crystal & case & method & mean nearest-neighbor separation [Å] & thickness t measured between outermost atomic centres [Å] & cell parameter a [Å] & b-axis lattice constant [Å] & average Se-site bond length (first coordination sphere) [Å] \\
\hline
Bi$_{3}$SbSe$_{6}$ & 2D slab & DFT-PBE & 2.872 & 7.025 & 4.153 & 7.207 & 2.975 \\